Simulation summary

- (101) surface of α-cristobalite SiO₂ with a single-silanol density of 4.9 nm⁻², C atom (in a molecule with no bond to the surface; bonded to H, O and C) of intact adsorbed butanal, coverage 0.61 per nm²: HSE06 ΔSCF on r2SCAN+rVV10 geometries (remark: its lab check passed, but had no case like this; at best metastable, as a reacted form is lower; less sure, as electrons probably drifted into a level that the hole pulls down) EB(C 1s) (adsorbate-free surface E_vac = 0, calibrated to one experimental line) 294.18 eV
- aqueous-phase hydrolysis of the Ga-N linkage by H₃O⁺ in the GaCl₂(H₂O)-NH₂ cluster representing GaN, 3 further explicit waters, etchant at 1 mol/L, hydrolysis: ωB97M-V/SMD//B3LYP-D4 (remark: this method missed its lab check; the change with temperature is unreliable; the metal has fewer neighbors than in many solids, so may react far more easily than its film; the metal may hold too few waters; ωB97M-V's barriers on metals are below measured ones) Δ‡G at 80 °C (greatest increase from the reactants or any preceding local minimum) 67.7 kJ mol⁻¹, per-bond log10 TST rate (rate in s⁻¹) for 1 M etchant at T = 80 °C 2.9, Δ‡G at 160 °C (greatest increase from the reactants or any preceding local minimum) 82.6 kJ mol⁻¹, per-bond log10 TST rate (rate in s⁻¹) for 1 M etchant at T = 160 °C 3.0
- copper (Cu) in Fm-3m, Mo_Cu-N_i pair, 108-site supercell, 1.84 Å apart, sharing 4 host neighbours, N beside 5 Cu: r²SCAN change in total relaxation volume on association of the two defects 0.6 Å³, max. displacement of a matrix atom 0.18 angstrom, Bader charge on Mo 0.86 e, closest Mo-Cu contact 2.56 angstrom, displacement of Mo from the ideal lattice site 0.08 angstrom, Bader charge on N -1.23 e
- amorphous In-Ga-Zn-O (In:Ga:Zn = 5:1:3), O atom (bonded to 4 In at 2.11 to 2.32 Å), defect-free, quenched sample 4: HSE06 on r2SCAN geometries (remark: such values missed their lab check; a learned potential made the glass) nuclear quadrupole coupling constant C_Q of ¹⁷O 3.36 MHz
- amorphous InZnO_x (In/Zn = 1/3), O atom (of a hydroxyl; neighbours In at 2.25 Å (which has 5 O), In at 2.27 Å (6 O), In at 2.34 Å (6 O); H at 0.994 Å; 0.99 Å from the defect) at interstitial H (charge -1; as a hydroxyl; nearest metals Zn at 2.6 Å, In at 2.7 Å, In at 2.8 Å, Zn at 2.9 Å and Zn at 2.9 Å): r²SCAN (remark: such values missed their lab check; a learned potential made the glass; it may ionize in a larger cell; metals trap two of the electrons, and in HSE06 such forms are almost never as stable as charge +1) nuclear quadrupole coupling constant C_Q of ¹⁷O -4.84 MHz, ηQ 0.46
- ionizing collision of an electron with a free HfCl(NH₂)₃ molecule producing Hf(NH₂)₃ + Cl⁺ + 2e: PBE0-D3(BJ)//ωB97X-D3(BJ) (remark: not checked against measurements) Eth (thermochemical, 0 K) 18.40 eV
- clean NiSi(010) surface (indexed in Pnma with b as the shortest axis), surface Ni atom (bonded to H and 4 Si, and to Ge of the adsorbate; 0.3 Å above the adsorbate-free surface's top heavy atom) beside intact adsorbed GeH4, coverage 0.89 per nm²: RPBE ΔSCF on r2SCAN+rVV10 geometries (remark: its lab check passed, but had no case like this; the thin slab distorts; the surface is metastable, as it has a lower form; partly dissociated, with a bond stretched by over 18%; at best metastable, as a reacted form is lower) Ni 2p3/2 core-level shift with respect to the substrate line -0.22 eV
- beta-silicon nitride, magnesium substitutional on silicon, charge 0, Cs symmetry: PBEsol at r2SCAN's lattice mean Mg–N distance (defect Mg to 4 N neighbours) 1.942 angstrom
- Ru(0001)-(2×2) with 0.25 ML of O in hcp sites, surface Ru atom (bonded to H and 9 Ru, and to C of the adsorbate; 1.2 Å below the adsorbate-free surface's top heavy atom) beside intact adsorbed Ru(EtCp)2, coverage 0.99 per nm²: r2SCAN on r2SCAN+rVV10 geometries ground-state q_Bader(Ru) 0.06 e, Bader charge of Ru with the core hole (hole charge included) -0.23 e
- AlN in P63mc, slip by 1/3[-12-10] on (10-10), between atomic planes 1.78 Å apart, under 2% tensile biaxial strain in the plane: LDA on r2SCAN geometries (remark: not checked against measurements) unstable stacking-fault energy, relaxed only along the normal 2815 mJ/m²
- gas-phase reaction BH2(OtBu) → BH2(OH) + Me2C=CH2: CCSD(T)//PBE0-D3(BJ) (remark: not checked against measurements) reaction enthalpy at 298 K 62.3 kJ mol⁻¹
- ionizing collision of an electron with a free CF₃CH₂I molecule producing CH₂ICF₂ + F⁺ + 2e, parent molecule: 1,1,1-trifluoro-2-iodoethane: CCSD(T)//ωB97X-D3(BJ) Eth (thermochemical, 0 K) 22.54 eV
- a free-standing (101) film of 8 cation layers cut from polar orthorhombic (Pca21) ZrO2, polar axis c, with 3 NH3 taken up on each face per 37 Å² cell: r2SCAN+rVV10 (remark: not checked against measurements; it may have no barrier to the lower form; only metastable) mean bond length in cation plane 7 from the P+ surface 2.131 angstrom, mean bond length in cation plane 8 from the P+ surface 2.160 angstrom
- non-crystalline InGaZnO₄ formed by cooling at 270 kelvin per picosecond, Zn atom (bonded to 3 O and 1 H; to 4 O without the defect; 1.72 Å from the defect) at an O vacancy holding one H (charge -1; as H on metal; the missing O was bonded to 2 In and 2 Zn; nearest metals Zn at 1.7 Å, Zn at 1.9 Å, In at 2.7 Å, In at 2.7 Å and Ga at 3.2 Å): r²SCAN (remark: not checked against measurements; a learned potential made the glass; metals trap two of the electrons, and in HSE06 such forms are almost never as stable as charge +1; includes a lasting rearrangement of the glass; without the cell's charged background, about 0.2 eV higher per unit of positive charge; with the core hole its sign may differ) Zn 1s XPS binding energy shift (initial-state approximation) referenced to the mean of all Zn sites in the defect-free film 0.65 eV, defect-induced initial-state shift in the Zn 1s binding energy of the same atom 0.70 eV
- AlBrCl₂(a) → AlBrCl(a) + Cl(a) on Al₃Sc(111)-Al/Sc: rev-vdW-DF2 (remark: this method missed its lab check) intrinsic activation energy of the surface step, from the adsorbed reactant 0.19 eV, saddle-point energy with respect to the gaseous reactant -1.77 eV
- Cl–Ba pair (neutral atoms, isolated), lowest electronic state found: scalar-relativistic r2SCAN energy of the HOMO with the atoms 1.2 Å apart -2.70 eV, energy of the HOMO with the atoms 1.3 Å apart -2.00 eV, energy of the HOMO with the atoms 1.4 Å apart -1.98 eV, energy of the HOMO with the atoms 1.5 Å apart -2.49 eV, energy of the HOMO with the atoms 1.6 Å apart -2.54 eV, energy of the HOMO with the atoms 1.8 Å apart -2.59 eV
- gas-phase reaction SiH3(NEtMe) → SiH4 + MeN=CHMe: transition-state theory on CCSD(T)//PBE0-D3(BJ) (remark: not checked against measurements) log10 of the HPL rate constant k∞ in s⁻¹ at 200 °C -20.9, log10 of the HPL rate constant k∞ in s⁻¹ at 300 °C -14.9, log10 of the HPL rate constant k∞ in s⁻¹ at 400 °C -10.7
- Rh(EtCp)(chd) adsorbed on Rh(111), chd: 1,3-cyclohexadiene: rev-vdW-DF2 (remark: this method missed its lab check on binding energies) free energy of adsorption with harmonic vibrational contributions at 200 °C and 10 Pa -0.18 eV, free energy of adsorption with harmonic vibrational contributions at 300 °C and 10 Pa 0.10 eV, free energy of adsorption with harmonic vibrational contributions at 400 °C and 10 Pa 0.38 eV
- hydroxylated MgO(111) substrate with 13.1 × 10¹⁴ bridging OH groups/cm², Al atom (bonded to 3 C, and to O of the surface) of intact adsorbed AlMe3, coverage 1.09 per nm²: r2SCAN ΔSCF on r2SCAN+rVV10 geometries (remark: not checked against measurements) aluminum 2p3/2 core-electron binding energy shift (ΔCEBE) from Al bonded to 3 C in an isolated Al(CH₃)₃ molecule -3.80 eV, initial-state part of the Al 2p3/2 shift (relative to Al bonded to 3 C in gaseous AlMe3) -2.71 eV, final-state (screening) part of the Al 2p3/2 shift (relative to Al bonded to 3 C in gaseous AlMe3) -1.09 eV
- oxidation of the SiGe model compound Si(GeH₃)(OH)₂–H at the Si–H bond with HO₂⁻ in aqueous solution, 3 further explicit waters, etchant at 1 mol/L, multistep oxidation: ωB97M-V/SMD//B3LYP-D4 (remark: this method missed its lab check) reactant-complex free energy at 25 °C, referenced to the free reactants -12.7 kJ mol⁻¹, free energy of the Si–O bond-forming transition state TS1 relative to the isolated reactants at 25 °C 17.3 kJ mol⁻¹, Gibbs energy of the addition intermediate at 25 °C measured from the isolated reactants -4.0 kJ mol⁻¹, relative Gibbs energy of TS2 at 25 °C (forming H–O, breaking Si–H and O–O, separated reactants = 0) 48.9 kJ mol⁻¹, Gibbs free energy of the product complex relative to the separated reactants at 25 °C -459.3 kJ mol⁻¹
- SiH2Cl2 adsorbed on GaN(0001), with NH2 on three in four of the top Ga atoms and NH3 on the rest, coverage 0.95 per nm², intact: r2SCAN+rVV10 (remark: not checked against measurements; the slab has an unscreened polarization field) energy of adsorption, negative when adsorption is favorable -0.38 eV
- MoCl₅ adsorbed on H-terminated Si(111), with one H on each top Si atom, coverage 0.87 per nm², intact: r2SCAN+rVV10 (remark: the gap nearly closes, so it's sensitive to the cell and method) closest nonbonded contact between adsorbate Cl and surface H 2.92 angstrom, largest change in molybdenum-chlorine bond length on adsorption 0.035 angstrom
- Mg-substituted polar orthorhombic Hf₀.₅Zr₀.₅O₂ with Mg on 9.38% of cation sites and 4.69% of the O sites vacant to compensate it, stress-free, one quasi-random Zr15Hf14Mg3O61 cell: r2SCAN+rVV10 Z*(Mg), mean 2.28 e, Z*(Hf), mean 5.11 e, Z*(Zr), mean 5.28 e, Z*(O), mean -2.58 e
- Ti(C5H5)Cl3(ad) + AlCl₂(ad) → Ti(C5H5)Cl2(ad) + AlCl₃(ad) on γ-TiAl(110) (Al-terminated): optB88-vdW//rev-vdW-DF2 (remark: this method puts whole depositions too far uphill) ΔEr (each adsorbed species calculated separately) -0.93 eV